Relaxed structures from a DFT study of these cases:
- Fe on Ga's site with added H near the interface of amorphous SiO2 on amorphous InGaZnO4
- Fe on Ga's site near the interface of amorphous SiO2 on amorphous InGaZnO4

They can include metastable forms and reference structures, such as a clean host or a free molecule. Learned potentials proposed many of the starting structures, and made any amorphous part.

A periodic cell (FeGa19In20O150Si35Zn20, charge +3, net moment 2 μB), relaxed in r2SCAN:
245
Lattice="11 0 0 0 11 0 0 0 26.3236" pbc="T T T"
Si 9.313 10.082 0.153
O 4.717 10.244 0.181
O 7.625 9.955 0.254
O 6.734 1.879 0.371
O 9.771 0.543 0.537
O 1.588 7.456 0.529
Zn 8.845 2.148 0.583
O 4.674 3.728 0.566
Zn 0.473 5.785 0.583
Ga 6.277 0.158 0.734
O 2.177 2.488 0.755
O 2.046 10.377 0.82
In 5.425 5.771 0.888
O 9.562 6.001 1.019
O 6.641 7.454 1.166
O 10.02 9.028 1.204
In 8.624 7.567 1.871
Ga 0.954 8.755 1.86
Zn 3.04 3.866 1.957
In 1.864 0.992 2.19
O 9.094 3.219 2.183
O 1.096 4.727 2.207
O 6.052 10.848 2.518
Zn 4.591 9.434 2.584
O 4.321 5.42 2.67
O 2.759 8.486 2.833
Ga 10.729 3.612 2.872
O 0.037 7.49 3.093
O 6.055 2.887 3.207
O 0.742 10.261 3.159
O 3.495 10.972 3.32
O 0.511 2.046 3.418
Zn 7.891 2.468 3.436
O 3.189 2.592 3.481
Zn 3.696 7.013 3.708
O 8.186 8.605 3.659
Ga 5.569 4.553 3.783
O 7.027 5.686 3.902
Zn 0.861 5.906 3.857
Zn 7.406 10.341 3.852
In 5.013 1.263 3.991
O 5.189 8.252 4.208
Ga 2.26 9.86 4.159
O 8.579 0.852 4.263
O 10.396 4.534 4.52
In 10.659 0.617 4.701
Zn 6.866 7.486 4.81
In 10.022 8.185 4.76
O 2.442 6.176 4.963
Ga 2.544 2.227 5.172
In 8.451 4.974 5.322
O 6.173 10.969 5.284
O 1.765 0.575 5.453
O 4.821 4.658 5.474
O 7.324 3.228 5.655
O 8.538 7.019 5.726
O 2.73 9.026 5.7
O 10.669 9.816 5.758
O 4.254 1.933 5.942
Zn 5.026 9.409 5.911
O 0.208 6.981 6.144
O 1.859 3.584 6.318
Zn 10.843 3.651 6.342
Ga 3.182 4.984 6.275
In 7.888 1.252 6.368
O 10.076 1.863 6.372
Ga 1.955 7.527 6.472
Ga 5.685 3.564 6.74
O 6.244 8.015 6.832
O 9.423 4.856 7.299
In 2.033 10.473 7.288
O 3.247 6.471 7.41
O 8.221 10.475 7.402
Ga 10.174 6.596 7.641
Zn 10.062 9.789 7.59
O 4.274 10.188 7.568
Ga 4.522 1.019 7.657
O 6.149 1.92 7.65
O 6.509 4.967 7.81
O 3.975 3.933 7.889
Zn 5.309 6.658 7.94
Ga 7.552 8.816 7.883
O 1.585 8.554 8.128
O 2.743 1.285 8.27
O 9.249 8.067 8.259
Zn 10.31 1.621 8.377
Ga 2.358 3.075 8.397
O 0.312 10.959 8.465
O 8.465 2.305 8.573
Ga 8.003 4.132 8.625
O 0.529 3.191 8.78
O 0.548 6.053 8.824
In 2.398 7.029 9.425
Ga 6.776 1.661 9.488
O 4.507 7.651 9.481
O 6.9 9.22 9.571
O 5.032 0.799 9.65
In 4.81 9.685 9.742
Zn 4.806 4.147 9.76
Ga 10.932 4.614 9.785
O 9.089 4.977 9.942
Zn 0.814 9.623 9.968
O 6.598 3.453 10.122
O 3.074 3.113 10.245
O 2.733 10.088 10.466
O 3.663 5.616 10.609
In 3 1.118 10.694
O 6.587 6.461 10.786
In 8.252 9.93 10.94
O 10.246 10.447 10.853
O 7.486 0.875 11.008
O 1.391 8.017 11.093
Fe 8.087 5.866 11.236
O 0.724 4.924 11.428
Ga 4.857 6.908 11.36
O 9.722 2.561 11.535
Zn 2.603 4.328 11.673
O 9.074 7.124 11.744
Ga 10.562 0.956 11.908
O 4.817 8.755 11.924
O 1.336 1.506 12.074
In 7.654 2.7 12.093
O 3.839 0.413 12.493
O 7.883 4.815 12.479
In 0.346 6.871 12.484
In 2.79 9.239 12.621
Zn 10.729 3.773 12.687
O 5.659 2.546 12.882
O 7.634 9.448 12.856
O 4.66 6.315 13.124
Si 4.916 1.166 13.427
O 9.923 0.034 13.458
O 2.188 7.157 13.535
Ga 5.773 9.148 13.543
O 2.96 4.459 13.567
Zn 8.535 7.893 13.637
O 10.405 5.438 13.692
O 10.44 8.393 13.666
O 6.006 0.058 13.854
Si 3.295 6.059 13.942
O 1.371 10.254 13.871
Zn 7.948 0.146 13.983
O 8.277 2.07 14.096
In 1.833 1.452 14.175
O 10.947 2.573 14.173
Si 10.817 9.871 14.199
O 6.632 7.722 14.403
In 4.886 3.798 14.526
O 4.077 9.22 14.51
O 3.987 1.861 14.592
Si 9.561 2.496 15.033
O 6.393 5.005 15.039
Si 9.805 5.414 15.196
O 8.575 6.497 15.238
Si 6.903 6.462 15.414
O 9.222 3.974 15.588
O 3.601 5.88 15.553
O 10.328 9.955 15.749
Si 4.067 9.585 16.116
O 1.7 1.751 16.153
O 10.984 5.821 16.191
O 9.768 1.491 16.269
O 5.389 10.466 16.37
O 7.891 10.789 16.437
O 2.772 10.403 16.604
Si 9.506 10.968 16.717
O 4.378 3.758 16.793
O 6.563 6.929 16.921
Si 3.559 5.195 17.042
O 4.263 8.277 17.026
Si 6.503 0.186 17.246
O 6.199 1.794 17.216
Si 2.366 0.845 17.279
O 2.059 4.926 17.536
Si 0.545 5.528 17.666
Si 4.893 2.552 17.843
Si 5.309 7.361 17.85
O 3.697 1.497 17.968
O 4.419 6.02 18.123
O 9.886 10.698 18.244
O 0.584 6.984 18.354
O 1.327 0.638 18.493
O 10.601 4.51 18.486
O 6.534 10.65 18.767
Si 10.873 0.613 19.176
O 5.309 3.237 19.236
O 5.914 8.098 19.162
O 10.102 2.032 19.263
O 2.627 8.05 19.632
Si 10.369 3.536 19.762
Si 1.175 7.352 19.798
Si 5.941 9.591 19.853
O 4.393 9.905 20.218
O 3.148 4.02 20.427
Si 4.736 3.89 20.604
O 1.34 5.987 20.63
O 0.206 8.374 20.58
O 0.07 10.993 20.641
O 0.696 3.455 20.666
O 9.156 4.09 20.706
O 5.299 5.392 20.845
Si 3.368 8.831 20.848
Si 1.79 4.525 21.116
O 6.746 9.703 21.241
Si 0.628 9.7 21.423
O 2.235 9.651 21.662
O 4.107 7.689 21.754
O 5.07 2.977 21.891
Si 5.038 6.406 22.081
Si 8.874 3.946 22.293
O 6.501 6.936 22.475
O 7.604 3.003 22.557
O 1.935 4.619 22.716
O 6.129 0.805 22.814
Si 6.815 10.34 22.753
Si 6.153 2.402 22.943
O 8.938 8.008 22.88
O 10.943 9.703 22.869
O 10.217 3.41 23.014
O 8.407 10.574 23.035
O 8.575 5.381 23.058
O 4.376 5.529 23.306
Si 7.888 6.857 23.251
Si 9.477 9.442 23.445
Si 2.941 5.014 23.898
O 6.155 9.393 23.87
O 5.76 2.854 24.465
Si 10.611 3.405 24.585
O 2.376 6.304 24.724
O 0.767 2.31 24.849
O 3.002 3.664 24.819
O 7.617 6.908 24.865
O 9.653 9.43 25.044
O 2.849 9.053 25.084
O 3.018 0.885 25.183
O 10.935 4.894 25.202
O 9.168 3.137 25.325
Si 2.275 2.34 25.451
In 8.741 5.239 25.628
In 6.222 8.427 25.634
Si 2.775 7.535 25.697
Si 3.138 10.427 25.927
Si 5.955 3.19 26.035
O 4.336 7.251 26.165
O 6.893 4.524 26.265

A periodic cell (FeGa19HIn20O150Si35Zn20, charge +4), relaxed in r2SCAN:
246
Lattice="11 0 0 0 11 0 0 0 26.3236" pbc="T T T"
Si 9.347 10.067 0.106
O 7.656 9.968 0.248
O 4.724 10.265 0.177
Zn 8.948 2.102 0.383
O 9.859 0.516 0.47
O 6.791 1.898 0.46
Zn 0.482 5.817 0.505
O 1.591 7.473 0.496
O 4.713 3.693 0.625
Ga 6.292 0.152 0.724
O 2.156 2.499 0.746
O 2.052 10.379 0.825
In 5.419 5.78 0.884
O 9.575 6.03 0.97
O 6.617 7.476 1.143
O 10.047 9.029 1.168
In 8.612 7.589 1.801
Ga 0.942 8.76 1.819
O 9.197 3.276 1.935
Zn 3.04 3.873 1.939
O 1.14 4.774 2.145
In 1.864 0.992 2.172
O 6.039 10.888 2.518
Zn 4.604 9.447 2.614
Ga 10.779 3.639 2.745
O 4.303 5.445 2.671
O 2.745 8.494 2.806
Zn 7.898 2.485 2.993
O 0.026 7.526 3.065
O 0.697 10.262 3.195
O 0.521 2.079 3.367
O 3.474 10.986 3.352
O 3.224 2.603 3.483
O 6.147 2.918 3.478
O 8.156 8.613 3.566
Zn 3.694 7.046 3.724
Ga 5.522 4.603 3.81
O 6.995 5.712 3.819
Zn 0.879 5.961 3.78
Zn 7.482 10.384 3.771
In 5.015 1.258 4.009
O 8.528 1.032 4.1
Ga 2.247 9.828 4.113
O 5.139 8.321 4.262
O 10.413 4.542 4.403
In 10.604 0.695 4.645
In 9.969 8.285 4.676
Zn 6.871 7.525 4.766
O 2.406 6.213 4.955
In 8.491 5.035 5.093
Ga 2.526 2.218 5.156
O 6.273 10.997 5.282
O 1.643 0.625 5.488
O 4.769 4.693 5.499
O 8.61 7.001 5.749
O 2.597 9.092 5.712
O 9.909 10.042 5.694
Zn 5.087 9.424 5.936
O 4.23 1.921 5.966
O 7.408 3.498 6.122
O 0.19 7.212 6.081
In 7.818 1.285 6.191
Zn 10.821 3.661 6.232
O 1.798 3.583 6.258
Ga 3.09 5.016 6.257
O 9.941 1.918 6.353
Ga 1.924 7.583 6.5
Ga 5.506 3.563 6.8
O 6.256 8.087 6.944
O 9.49 4.905 7.189
In 2.047 10.525 7.307
O 3.162 6.492 7.428
Ga 9.976 6.774 7.408
O 4.262 10.17 7.541
Zn 9.932 9.96 7.601
Ga 4.549 0.979 7.724
O 6.126 1.958 7.659
O 3.811 3.945 7.852
O 7.894 10.818 7.87
Ga 7.979 4.086 8.007
Zn 5.259 6.735 7.958
O 6.242 4.924 8.055
Ga 7.446 8.929 8.064
O 9.178 8.261 8.214
O 1.579 8.639 8.177
O 2.763 1.277 8.322
O 0.255 0.044 8.401
Zn 10.256 1.706 8.375
Ga 2.255 3.038 8.401
O 8.443 2.421 8.714
O 0.307 6.241 8.742
O 0.445 3.289 8.75
Ga 7.093 1.091 9.186
In 2.296 7.043 9.426
O 5.18 0.675 9.614
Zn 4.639 4.253 9.65
Ga 10.694 4.767 9.606
O 4.468 7.574 9.563
O 8.708 5.022 9.711
O 6.915 9.08 9.813
In 4.824 9.593 9.87
Zn 0.867 9.645 9.951
O 3.042 3.091 10.215
O 6.41 3.694 10.47
O 2.784 10.104 10.493
O 3.437 5.591 10.628
In 3.089 1.116 10.751
H 8.876 7.084 10.842
O 7.622 0.644 10.899
Fe 7.429 4.951 10.889
O 10.403 10.456 10.918
O 6.55 6.341 11.039
O 1.434 8.04 11.112
In 8.463 9.69 11.13
O 0.398 4.988 11.302
Zn 2.233 4.246 11.532
Ga 4.716 6.725 11.46
O 9.75 2.426 11.557
O 9.242 7.612 11.563
Ga 10.727 0.911 12.034
O 1.444 1.629 12.133
O 4.754 8.524 12.059
In 7.754 2.255 12.174
O 8.047 4.47 12.326
In 0.252 6.957 12.436
O 3.974 0.371 12.477
Zn 10.371 3.912 12.635
In 2.77 9.197 12.681
O 5.784 2.486 12.833
O 7.611 9.463 13.035
O 4.479 5.651 13.115
Si 4.959 1.177 13.45
O 9.909 0.012 13.502
O 2.309 4.272 13.482
O 2.18 7.002 13.472
Zn 8.52 7.802 13.595
Ga 5.776 9.114 13.61
O 10.207 5.555 13.668
O 10.403 8.368 13.779
O 1.358 10.199 13.788
Si 3.02 5.708 13.906
O 5.991 0.073 13.997
O 10.819 2.691 14.131
O 8.226 2.006 14.246
In 1.885 2.154 14.164
Si 10.849 9.858 14.23
Zn 7.95 0.039 14.268
O 6.571 7.51 14.253
In 5.176 3.903 14.406
O 4.059 2.092 14.491
O 4.092 9.19 14.542
Si 9.52 2.537 15.107
Si 9.782 5.471 15.241
O 6.558 4.987 15.268
O 8.606 6.604 15.416
O 3.501 5.533 15.465
Si 6.94 6.511 15.491
O 9.183 4.027 15.629
O 10.423 10.004 15.801
O 0.075 5.762 16.137
Si 4.03 9.584 16.137
O 1.822 1.96 16.154
O 9.819 1.529 16.326
O 7.943 10.773 16.427
O 5.434 10.32 16.456
O 2.781 10.518 16.512
Si 9.568 10.988 16.751
O 4.456 3.667 16.856
O 6.466 7.144 16.883
Si 3.56 5.033 17.038
O 4.061 8.265 17.056
Si 2.392 0.931 17.24
Si 6.543 0.107 17.285
O 6.233 1.705 17.263
O 2.065 4.814 17.575
Si 0.581 5.492 17.647
Si 5.18 7.392 17.841
Si 4.948 2.488 17.905
O 3.724 1.456 18.022
O 4.404 5.976 18.031
O 0.662 6.956 18.314
O 9.868 10.713 18.29
O 1.273 0.716 18.374
O 10.563 4.532 18.451
O 6.62 10.573 18.799
Si 10.878 0.653 19.172
O 5.789 8.079 19.178
O 10.083 2.054 19.281
O 5.365 3.156 19.309
O 2.671 8.085 19.614
Si 10.346 3.572 19.741
Si 1.228 7.362 19.761
Si 5.94 9.561 19.877
O 4.412 9.949 20.261
O 3.159 3.97 20.416
O 0.239 8.391 20.516
O 0.166 0.027 20.615
O 0.687 3.509 20.622
Si 4.746 3.859 20.633
O 1.419 6.016 20.623
O 9.126 4.124 20.674
O 5.28 5.378 20.836
Si 3.391 8.847 20.856
Si 1.815 4.532 21.093
O 6.758 9.647 21.257
Si 0.653 9.702 21.391
O 2.248 9.638 21.68
O 4.117 7.692 21.754
O 5.057 3 21.964
Si 5.04 6.402 22.068
Si 8.868 3.954 22.261
O 6.505 6.93 22.449
O 7.612 2.997 22.549
O 1.958 4.599 22.698
Si 6.813 10.329 22.747
O 6.135 0.798 22.785
O 8.938 7.997 22.84
O 10.931 9.703 22.818
O 10.249 3.438 22.929
Si 6.17 2.39 22.959
O 8.402 10.567 23.04
O 8.571 5.375 23.054
Si 7.888 6.853 23.227
O 4.389 5.539 23.31
Si 9.478 9.426 23.407
Si 2.949 5.024 23.883
O 6.133 9.406 23.872
O 5.812 2.792 24.513
Si 10.632 3.44 24.498
O 2.366 6.322 24.687
O 0.777 2.343 24.809
O 3.02 3.693 24.839
O 7.617 6.915 24.844
O 9.66 9.388 25.008
O 2.861 9.073 25.074
O 3.013 0.901 25.188
O 9.159 3.162 25.187
O 10.935 4.914 25.151
Si 2.275 2.361 25.439
In 8.743 5.241 25.593
In 6.21 8.419 25.608
Si 2.777 7.545 25.665
Si 3.145 10.441 25.922
Si 5.99 3.182 26.069
O 4.331 7.241 26.137
O 6.902 4.535 26.275

A periodic cell (FeGa19HIn20O150Si35Zn20, charge +4), relaxed in r2SCAN:
246
Lattice="11 0 0 0 11 0 0 0 26.3236" pbc="T T T"
Si 9.3 10.078 0.134
O 7.616 9.962 0.231
O 4.722 10.248 0.159
O 6.74 1.885 0.372
O 9.757 0.543 0.53
O 1.576 7.459 0.518
Zn 8.843 2.155 0.588
O 4.675 3.731 0.562
Zn 0.463 5.793 0.589
Ga 6.271 0.162 0.728
O 2.174 2.499 0.752
O 2.049 10.384 0.82
In 5.422 5.781 0.871
O 9.546 6.004 1.003
O 6.631 7.467 1.159
O 10.008 9.034 1.19
In 8.611 7.57 1.878
Ga 0.957 8.751 1.856
Zn 3.047 3.874 1.952
In 1.87 0.997 2.186
O 9.102 3.207 2.192
O 1.093 4.734 2.207
O 6.059 10.847 2.515
Zn 4.606 9.427 2.613
O 4.337 5.43 2.663
O 2.752 8.48 2.825
Ga 10.74 3.614 2.879
O 0.032 7.486 3.076
O 6.06 2.889 3.207
O 0.738 10.258 3.163
O 3.497 10.971 3.319
O 0.514 2.043 3.422
Zn 7.893 2.463 3.447
O 3.191 2.588 3.47
Zn 3.724 7.024 3.712
O 8.202 8.573 3.679
Ga 5.586 4.564 3.772
Zn 7.412 10.308 3.841
O 7.048 5.687 3.918
Zn 0.872 5.919 3.863
In 5.021 1.26 3.98
Ga 2.267 9.844 4.142
O 5.176 8.293 4.236
O 8.576 0.837 4.252
O 10.396 4.529 4.525
In 10.656 0.601 4.695
Zn 6.876 7.47 4.844
In 10.021 8.172 4.755
O 2.466 6.176 4.951
Ga 2.54 2.229 5.157
In 8.446 4.969 5.322
O 6.191 10.969 5.284
O 1.757 0.584 5.449
O 4.815 4.652 5.458
O 7.324 3.207 5.661
O 2.719 9.039 5.702
O 10.644 9.808 5.779
O 4.257 1.936 5.934
O 8.651 6.98 5.875
Zn 5.045 9.396 5.924
O 0.252 6.981 6.113
O 1.848 3.577 6.313
Zn 10.829 3.623 6.324
Ga 3.176 4.982 6.259
In 7.871 1.218 6.36
O 10.057 1.837 6.376
Ga 1.967 7.534 6.471
Ga 5.662 3.535 6.708
O 6.248 8.013 6.885
O 9.41 4.783 7.32
In 2.021 10.482 7.268
O 3.235 6.46 7.418
O 8.21 10.46 7.446
Ga 10.044 6.611 7.481
Zn 10.049 9.777 7.609
O 4.283 10.197 7.561
Ga 4.51 1.028 7.653
O 6.142 1.912 7.659
O 6.465 4.934 7.807
O 3.954 3.921 7.872
Zn 5.289 6.651 7.93
Ga 7.545 8.803 7.939
O 1.602 8.579 8.13
O 2.729 1.286 8.268
Zn 10.296 1.623 8.373
Ga 2.329 3.079 8.376
O 9.247 8.055 8.383
O 0.303 10.963 8.466
O 8.448 2.279 8.6
Ga 7.96 4.091 8.57
O 0.501 3.212 8.786
O 0.441 6.13 8.788
In 2.351 7.022 9.402
Ga 6.764 1.642 9.501
O 4.482 7.663 9.483
O 6.893 9.212 9.632
O 5.017 0.802 9.661
Zn 4.787 4.137 9.727
Ga 10.892 4.675 9.729
In 4.8 9.695 9.727
O 8.976 5.016 9.893
Zn 0.818 9.65 9.954
O 6.572 3.436 10.148
O 3.051 3.125 10.227
H 9.525 7.362 10.264
O 2.729 10.102 10.475
O 3.646 5.621 10.586
O 6.604 6.444 10.614
In 2.982 1.134 10.675
O 10.233 10.473 10.839
O 7.471 0.873 11.042
In 8.246 9.935 10.997
Fe 8.047 5.868 11.135
O 1.377 8.041 11.074
O 9.259 7.204 11.206
Ga 4.833 6.932 11.304
O 0.685 4.961 11.39
O 9.683 2.615 11.514
Zn 2.57 4.339 11.643
Ga 10.529 1.003 11.87
O 4.83 8.772 11.911
O 1.302 1.542 12.039
In 7.619 2.728 12.08
O 8.021 4.918 12.426
O 3.784 0.453 12.506
In 0.352 6.902 12.472
In 2.791 9.265 12.603
Zn 10.707 3.821 12.662
O 5.641 2.567 12.885
O 7.636 9.397 12.907
O 4.685 6.362 13.081
O 9.89 0.074 13.425
Si 4.897 1.184 13.419
O 2.978 4.488 13.527
O 2.2 7.175 13.51
Ga 5.753 9.141 13.549
O 10.398 8.427 13.611
O 10.345 5.51 13.662
O 5.993 0.063 13.799
O 1.345 10.275 13.835
Si 3.321 6.082 13.905
Zn 7.916 0.19 13.994
Zn 8.535 8.072 13.991
In 1.826 1.471 14.128
O 8.263 2.112 14.074
O 10.941 2.623 14.142
Si 10.793 9.909 14.151
In 4.866 3.799 14.546
O 6.592 7.782 14.547
O 4.053 9.241 14.492
O 3.981 1.869 14.6
O 6.417 5.012 14.931
Si 9.557 2.528 15.003
Si 9.793 5.443 15.188
O 8.553 6.521 15.296
O 3.632 5.884 15.52
Si 6.868 6.443 15.452
O 9.212 4.002 15.566
O 10.267 9.951 15.694
O 1.685 1.734 16.111
Si 4.064 9.598 16.102
O 9.771 1.505 16.222
O 10.98 5.845 16.167
O 5.37 10.512 16.328
O 7.872 10.821 16.394
O 2.763 10.396 16.61
Si 9.489 10.99 16.683
O 4.395 3.788 16.785
Si 3.536 5.207 17.021
O 6.522 6.791 16.982
O 4.309 8.287 16.99
Si 6.486 0.205 17.225
O 6.196 1.814 17.212
Si 2.356 0.85 17.257
O 2.033 4.894 17.467
Si 0.538 5.531 17.645
Si 4.888 2.57 17.839
O 3.683 1.523 17.932
Si 5.281 7.344 17.871
O 4.324 6.049 18.138
O 9.877 10.719 18.202
O 0.616 6.984 18.329
O 1.309 0.67 18.465
O 10.581 4.529 18.469
O 6.527 10.637 18.73
Si 10.855 0.633 19.151
O 10.081 2.05 19.24
O 5.298 3.248 19.233
O 5.9 8.095 19.164
O 2.637 8.07 19.617
Si 10.347 3.554 19.749
Si 1.192 7.358 19.78
Si 5.937 9.597 19.838
O 4.394 9.926 20.206
O 3.127 3.992 20.419
Si 4.717 3.897 20.602
O 1.36 5.994 20.612
O 0.21 8.377 20.552
O 0.051 10.997 20.607
O 0.671 3.472 20.654
O 9.138 4.105 20.699
O 5.255 5.409 20.826
Si 3.365 8.855 20.84
Si 1.78 4.526 21.107
O 6.751 9.719 21.218
Si 0.618 9.709 21.394
O 2.225 9.678 21.638
O 4.101 7.717 21.753
O 5.067 2.995 21.89
Si 5.021 6.422 22.068
Si 8.862 3.955 22.288
O 6.495 6.934 22.446
O 7.599 3.007 22.558
O 1.925 4.621 22.708
Si 6.808 10.349 22.735
O 6.117 0.81 22.8
O 10.931 9.71 22.838
Si 6.146 2.408 22.938
O 8.928 8.014 22.866
O 10.206 3.416 23.009
O 8.399 10.583 23.025
O 8.566 5.386 23.067
Si 7.873 6.867 23.238
O 4.364 5.546 23.297
Si 9.471 9.448 23.423
O 6.152 9.389 23.844
Si 2.933 5.022 23.888
O 5.758 2.851 24.464
Si 10.615 3.408 24.574
O 2.358 6.309 24.713
O 0.772 2.321 24.841
O 3.002 3.677 24.815
O 7.595 6.923 24.852
O 9.655 9.444 25.024
O 2.84 9.061 25.078
O 3.018 0.894 25.182
O 10.921 4.906 25.191
O 9.182 3.143 25.34
Si 2.28 2.349 25.448
In 8.727 5.256 25.6
In 6.198 8.441 25.623
Si 2.763 7.54 25.685
Si 3.136 10.434 25.921
Si 5.957 3.192 26.031
O 4.325 7.252 26.148
O 6.895 4.526 26.259

A periodic cell (FeGa19HIn20O150Si35Zn20), relaxed in r2SCAN:
246
Lattice="11 0 0 0 11 0 0 0 26.3236" pbc="T T T"
O 6.877 4.561 0.009
Si 9.32 10.096 0.109
O 4.744 10.304 0.067
O 7.627 9.985 0.171
O 6.719 1.909 0.406
O 9.763 0.566 0.461
O 1.542 7.485 0.519
Zn 8.838 2.166 0.626
O 4.636 3.771 0.572
Zn 0.45 5.788 0.598
Ga 6.28 0.172 0.719
O 2.148 2.525 0.722
O 2.087 10.446 0.801
In 5.404 5.817 0.939
O 9.547 6.034 1.003
O 6.655 7.48 1.155
O 10.001 9.044 1.171
In 8.645 7.581 1.923
Ga 0.904 8.73 1.905
Zn 2.993 3.897 1.972
In 1.87 1.02 2.184
O 9.045 3.247 2.203
O 1.058 4.753 2.218
O 6.05 10.81 2.481
O 4.295 5.426 2.683
Zn 4.601 9.404 2.667
O 2.68 8.471 2.829
Ga 10.681 3.638 2.894
O 10.94 7.488 3.1
O 0.713 10.268 3.13
O 6.002 2.875 3.159
O 3.493 10.946 3.3
O 0.456 2.044 3.352
O 3.138 2.551 3.423
Zn 7.856 2.519 3.503
Zn 3.646 7.014 3.736
O 8.174 8.59 3.677
Ga 5.558 4.539 3.786
O 7.02 5.655 3.912
Zn 0.785 5.925 3.934
Zn 7.393 10.322 3.86
In 5.013 1.236 3.975
Ga 2.23 9.868 4.144
O 8.552 0.85 4.247
O 5.124 8.243 4.204
O 10.348 4.55 4.53
In 10.633 0.626 4.667
Zn 6.832 7.446 4.829
In 9.967 8.201 4.816
O 2.416 6.16 4.958
Ga 2.53 2.226 5.145
O 6.133 10.923 5.252
O 1.75 0.566 5.377
O 4.768 4.604 5.449
In 8.392 4.985 5.409
O 7.29 3.182 5.577
O 2.66 9.025 5.692
O 10.63 9.852 5.784
O 4.237 1.913 5.891
O 8.585 7.007 5.856
Zn 5.015 9.361 5.911
O 0.222 7.019 6.133
O 1.832 3.579 6.231
O 10.102 1.861 6.333
Ga 3.144 4.958 6.275
In 7.923 1.263 6.371
Zn 10.837 3.666 6.389
Ga 1.946 7.529 6.513
Ga 5.635 3.504 6.716
O 6.183 7.962 6.846
In 1.958 10.481 7.236
O 9.422 4.824 7.318
O 3.196 6.43 7.414
O 8.142 10.462 7.398
Ga 10.053 6.636 7.55
Ga 4.479 0.961 7.618
O 6.105 1.827 7.586
Zn 10.005 9.851 7.637
O 4.242 10.137 7.553
O 6.513 4.928 7.679
Ga 7.507 8.77 7.842
O 3.941 3.891 7.878
Zn 5.341 6.59 8.014
O 2.723 1.249 8.168
O 1.639 8.589 8.185
O 9.226 8.128 8.289
Zn 10.319 1.66 8.382
O 8.447 2.261 8.441
Ga 2.351 3.006 8.455
O 0.302 10.984 8.474
O 0.523 3.252 8.715
Ga 7.918 4.112 8.685
O 0.435 6.107 8.773
Ga 6.792 1.477 9.373
In 2.34 6.93 9.419
O 4.437 7.572 9.496
O 6.845 9.094 9.544
O 5.022 0.702 9.669
Ga 10.733 4.667 9.686
In 4.769 9.586 9.691
Zn 4.802 4.064 9.792
O 6.569 3.292 9.919
O 8.936 4.832 10.036
Zn 0.954 9.606 9.978
O 3.105 3 10.233
O 3.579 5.52 10.581
O 6.444 6.081 10.576
O 2.877 10.08 10.723
O 7.678 0.701 10.791
In 8.365 9.653 10.817
O 10.337 10.276 10.849
In 3.186 1.089 10.971
O 1.44 7.963 11.085
O 0.597 4.932 11.315
O 9.842 2.447 11.394
Ga 4.87 6.706 11.351
Zn 2.418 4.253 11.537
Fe 7.85 5.96 11.551
O 9.117 7.206 11.559
In 7.808 2.655 11.723
Ga 10.631 0.832 11.831
O 1.327 1.517 11.98
O 4.784 8.465 12.065
In 0.198 6.853 12.349
O 5.806 2.535 12.39
Zn 10.612 3.796 12.585
O 7.711 4.585 12.605
H 7.128 6.721 12.598
In 2.732 8.894 12.731
O 7.581 9.431 12.725
O 3.678 1.127 13.041
O 4.615 5.682 13.099
O 9.949 0.004 13.398
O 2.229 6.825 13.388
Si 5.18 1.536 13.544
O 2.502 4.134 13.464
Zn 8.478 7.835 13.453
Ga 5.783 9.202 13.536
O 5.991 0.123 13.641
Zn 7.956 0.172 13.638
O 10.268 5.453 13.634
O 10.386 8.329 13.666
O 1.372 10.082 13.76
O 8.265 2.075 13.949
Si 3.16 5.589 13.908
In 1.948 2.009 13.982
In 6.019 4.199 13.95
O 10.9 2.659 14.127
Si 10.832 9.814 14.135
O 4.091 9.236 14.505
O 6.721 7.988 14.625
O 5.16 2.506 14.812
Si 9.495 2.513 14.938
Si 9.779 5.42 15.175
O 8.688 6.623 15.395
O 9.094 3.991 15.501
O 6.342 5.407 15.501
O 3.43 5.626 15.502
Si 7.059 6.798 15.685
O 10.351 9.967 15.692
O 2.167 1.975 15.955
O 0.057 5.636 16.125
Si 4.094 9.685 16.081
O 9.743 1.507 16.176
O 5.381 10.643 16.265
O 7.904 10.748 16.501
O 2.769 10.471 16.555
Si 9.512 10.974 16.638
Si 3.61 5.109 17.032
Si 2.505 0.978 17.145
O 4.431 3.74 17.075
O 4.335 8.44 17.068
O 6.753 7.321 17.184
Si 6.52 0.186 17.252
O 6.347 1.788 17.425
O 2.11 4.929 17.645
Si 0.593 5.491 17.63
Si 5.312 7.472 17.916
O 3.815 1.41 18.018
Si 4.987 2.522 17.952
O 4.457 6.109 17.994
O 1.289 0.951 18.212
O 9.962 10.747 18.164
O 0.573 6.987 18.263
O 10.6 4.538 18.493
O 6.439 10.517 18.728
Si 10.94 0.709 19.032
O 10.083 2.062 19.278
O 5.365 3.088 19.432
O 5.719 8.069 19.377
O 2.594 8.106 19.597
Si 1.146 7.382 19.707
Si 10.347 3.569 19.761
Si 5.849 9.607 19.917
O 4.322 9.967 20.347
O 0.295 0.036 20.448
O 3.125 4.024 20.427
O 0.152 8.4 20.477
O 1.327 6.031 20.567
O 0.659 3.511 20.695
Si 4.704 3.852 20.673
O 9.116 4.106 20.695
O 5.277 5.359 20.878
Si 3.318 8.818 20.868
Si 1.776 4.581 21.09
Si 0.598 9.722 21.318
O 6.71 9.792 21.265
O 2.162 9.561 21.719
O 4.034 7.65 21.753
O 4.944 3.011 22.034
Si 5.016 6.408 22.079
Si 8.816 3.967 22.278
O 6.475 6.977 22.433
O 7.527 3.039 22.533
O 1.932 4.726 22.687
O 10.807 9.831 22.701
Si 6.735 10.373 22.794
O 6.057 0.839 22.895
O 8.894 8.048 22.861
Si 6.095 2.439 23.004
O 10.146 3.423 23.016
O 8.535 5.414 23.018
O 8.315 10.614 23.116
Si 7.85 6.886 23.23
O 4.385 5.565 23.343
Si 9.426 9.489 23.416
Si 2.929 5.063 23.896
O 6.069 9.37 23.852
O 5.77 2.909 24.524
Si 10.562 3.436 24.586
O 2.367 6.346 24.729
O 0.734 2.349 24.817
O 2.969 3.697 24.785
O 7.576 6.923 24.84
O 9.711 9.449 24.998
O 2.992 0.929 25.126
O 2.829 9.087 25.078
O 10.902 4.927 25.182
O 9.131 3.168 25.343
Si 2.243 2.374 25.427
In 8.704 5.27 25.645
In 6.188 8.458 25.648
Si 2.747 7.577 25.714
Si 3.145 10.479 25.895
Si 5.942 3.228 26.099
O 4.301 7.292 26.204
